Simulation summary

- VNbRh6 [P4/mmm]: PET-MAD-S 1.6 (machine-learned potential) bulk elastic modulus 236 GPa